DFT results

beryllium sulphide (P-3m1) (on the lattice of BeSe) was studied in HSE06+D3, where its calculated minimum direct band gap equals 5.559 eV.
Within r2SCAN+rVV10, CaCd2ZnO4 (Imma) is found to have a formation enthalpy of -1.83 eV/atom.